1. Hf(NEt2)4 adsorbed on bare Cu(111), coverage 0.67 per nm², intact: rev-vdW-DF2 (remark: the same calculation in r2SCAN+rVV10 missed its lab check) adsorption energy, defined as E(adsorbate/surface) − E(surface) − E(free adsorbate) -1.27 eV
2. butanal adsorbed on amorphous Al2O3 with 7.2 OH per nm², coverage 0.90 per nm², intact: r2SCAN+rVV10 (remark: not checked against measurements; one small patch, and a learned potential made the glass; the surface is metastable, as it has a lower form) adsorption energy, defined as E(adsorbate/surface) − E(surface) − E(free adsorbate) -1.21 eV
3. SiMeCl3 adsorbed on Ru(0001), with a full layer of H in fcc hollows, coverage 0.99 per nm², intact: vdW-DF2 (remark: not checked against measurements) adsorption energy, defined as E(adsorbate/surface) − E(surface) − E(free adsorbate) -0.38 eV
4. EtOH adsorbed on AlN(0001), with NH2 on three in four of the top Al atoms and NH3 on the rest, coverage 1.00 per nm², intact: r2SCAN+rVV10 (remark: not checked against measurements; the slab has an unscreened polarization field) adsorption energy, defined as E(adsorbate/surface) − E(surface) − E(free adsorbate) -0.48 eV
5. MeCHO adsorbed on amorphous SiO2 with 4.1 OH per nm², coverage 0.69 per nm², intact: rev-vdW-DF2//r2SCAN+rVV10 (remark: the same calculation in r2SCAN+rVV10 missed its lab check; one small patch, and a learned potential made the glass; the surface is metastable, as it has a lower form; at best metastable, as a reacted form is lower in r2SCAN+rVV10) adsorption energy, defined as E(adsorbate/surface) − E(surface) − E(free adsorbate) -0.96 eV
6. H₂O at the CH₃-terminated Si(111) surface, one CH₃ per topmost Si, coverage 0.87 per nm², intact: HSE06-D3//r2SCAN+rVV10 (remark: not checked against measurements) adsorption energy, defined as E(adsorbate/surface) − E(surface) − E(free adsorbate) -0.11 eV
7. SiH4 adsorbed on Ge(100)-(2×1), with one Cl on each dimer atom, coverage 0.78 per nm², intact: RPBE-D3//r2SCAN+rVV10 (remark: not checked against measurements) adsorption energy, defined as E(adsorbate/surface) − E(surface) − E(free adsorbate) -0.13 eV
8. O₃ on the monoclinic HfO₂(-111) facet, hydroxylated with 2.3 terminal and 2.3 bridging OH per nm² and carrying 2.3 H₂O per nm², coverage 0.76 per nm², intact: rev-vdW-DF2//r2SCAN+rVV10 (remark: not checked against measurements) adsorption energy, defined as E(adsorbate/surface) − E(surface) − E(free adsorbate) -0.69 eV
9. SiF₂I₂ on the Si-terminated (111) surface of CoSi₂: optB88-vdW//rev-vdW-DF2 (remark: the same calculation in rev-vdW-DF2 missed its lab check) energy of adsorption (negative = exothermic) -0.59 eV, reaction energy of formation from gaseous HF, SiH₄, HI and H₂ -4.49 eV
10. β-Si₃N₄(0001) surface bearing 6.0 NH₂ and 6.0 NH per nm², with adsorbed SiH₂Cl₂, coverage 0.67 per nm², intact: HSE06-D3//r2SCAN+rVV10 (remark: not checked against measurements) adsorption energy, defined as E(adsorbate/surface) − E(surface) − E(free adsorbate) -0.66 eV
11. trifluoroacetylacetone (enol) adsorbed on bare NiSi(010), in the setting Pnma, whose b is the shortest axis, coverage 0.89 per nm², intact: vdW-DF2 (remark: not checked against measurements; the thin slab distorts; the surface is metastable, as it has a lower form) adsorption energy, defined as E(adsorbate/surface) − E(surface) − E(free adsorbate) -1.44 eV
12. HfCp(NMe2)3 adsorbed on chlorinated rutile TiO2(110), with 2.6 terminal Cl and 2.6 bridging Cl per nm², coverage 0.87 per nm², intact: RPBE-D3//r2SCAN+rVV10 (remark: not checked against measurements; the gap nearly closes, so it's sensitive to the cell and method; depends on the slab's thickness) adsorption energy, defined as E(adsorbate/surface) − E(surface) − E(free adsorbate) -1.28 eV
13. CF₄ on an otherwise clean Ir(111) surface, coverage 0.98 per nm², intact: r2SCAN+rVV10 (remark: this method missed its lab check) adsorption energy, defined as E(adsorbate/surface) − E(surface) − E(free adsorbate) -0.26 eV
14. phenol adsorbed on bare NiAl(110), coverage 1.08 per nm², intact: r2SCAN+rVV10 in VASP (remark: this method missed its lab check) adsorption energy, defined as E(adsorbate/surface) − E(surface) − E(free adsorbate) -0.78 eV
15. MoF₄(ads) on the mixed Mo–Si termination of tetragonal MoSi₂(110): rev-vdW-DF2 (remark: this method missed its lab check) energy of adsorption (negative = exothermic) -4.05 eV, ΔE_f (vs. Mo(s), HF(g), H₂(g)) -3.68 eV
16. Mo(PF3)6 adsorbed on Mo(110) precovered with 4.6 N per nm², 1.75 nm² cell: RPBE//rev-vdW-DF2 (remark: the same calculation in rev-vdW-DF2 missed its lab check on clean surfaces; the search may have missed a lower arrangement of the layer) energy of adsorption (negative = exothermic) 0.34 eV, weakening of adsorption relative to the clean surface (positive if weaker) -0.04 eV